Computed values

r²SCAN+SOC run on AuCa4Cu3Ga2 (Cm) finished: mean atomic volume = 21.1 Å³ per atom
MS0 run on Ba2CaF6 (Immm) finished: mean atomic volume = 17.6 Å³ per atom